{"formula": "IrLiO6Sr3", "sg": "R-3c", "case": "+0.5% isotropic strain within the (0001) plane", "xc": "GGA-PBEsol", "density of states within about 0.4 eV of the Fermi level [states/eV per atom]": 0.401, "spin polarisation near the Fermi level [%]": -47.74, "largest spin moment on one atom [μB]": 1.069, "energy relative to the unstrained cell [meV/atom]": 0.381, "mean in-plane stress, positive in tension [GPa]": 1.159}
{"formula": "Se4TaW", "sg": "P-3m1", "xc": "GGA-PBE", "density of states within about 0.4 eV of the Fermi level [states/eV per atom]": 0.351}
{"formula": "Hg4Cr2As3I3", "sg": "Pm", "case": "spins ferromagnetic", "xc": "SCAN", "density of states within about 0.4 eV of the Fermi level [states/eV per atom]": 0.170, "spin polarisation near the Fermi level [%]": 74.54, "largest spin moment on one atom [μB]": 4.013}
{"formula": "MnS2", "sg": "Pa-3", "case": "spins ferromagnetic", "xc": "GGA-PBEsol", "remark": "doubtful: the average over energy may be far from the value at the Fermi level itself, and can even change the other way", "density of states within about 0.4 eV of the Fermi level [states/eV per atom]": 0.636}
{"formula": "C3Ge3Pb4Sn2", "sg": "P3m1", "xc": "rev-vdW-DF2", "density of states within about 0.4 eV of the Fermi level [states/eV per atom]": 0.327}
{"formula": "MnFe2Ni9", "sg": "Cmmm", "xc": "r²SCAN", "density of states within about 0.4 eV of the Fermi level [states/eV per atom]": 0.522, "spin polarisation near the Fermi level [%]": -41.90, "largest spin moment on one atom [μB]": 3.610}
{"formula": "ordered Ta0.5Nb0.5MoS4", "sg": "Pm", "case": "-1.2% axial strain in the [010] direction", "xc": "r2SCAN+D3(BJ)", "density of states within about 0.4 eV of the Fermi level [states/eV per atom]": 0.462, "energy relative to the unstrained cell [meV/atom]": 1.689, "uniaxial stress, positive in tension [GPa]": -2.573}
{"formula": "ordered TiSi0.75Ge0.25", "sg": "Fmmm", "xc": "GGA-PBE", "density of states within about 0.4 eV of the Fermi level [states/eV per atom]": 0.635}
{"formula": "Ge8Mo2NbW", "sg": "Pmmm", "case": "-1% axial strain in the [100] direction", "xc": "GGA-PBEsol", "density of states within about 0.4 eV of the Fermi level [states/eV per atom]": 0.291, "energy relative to the unstrained cell [meV/atom]": 1.099, "uniaxial stress, positive in tension [GPa]": -2.230}
{"formula": "NiPtSi2", "sg": "P2_1", "case": "+3% isotropic strain within the (001) plane", "xc": "TPSS", "density of states within about 0.4 eV of the Fermi level [states/eV per atom]": 0.312, "mean in-plane stress, positive in tension [GPa]": 4.246}
{"formula": "NbWAl10", "sg": "P312", "xc": "GGA-PBE", "remark": "doubtful", "density of states within about 0.4 eV of the Fermi level [states/eV per atom]": 0.306}
{"formula": "Ir2CoNi5Si8", "sg": "Pm", "case": "-2% uniaxial strain along [010]", "xc": "GGA-PBE", "density of states within about 0.4 eV of the Fermi level [states/eV per atom]": 0.331, "energy relative to the unstrained cell [meV/atom]": 0.972, "uniaxial stress, positive in tension [GPa]": -1.456}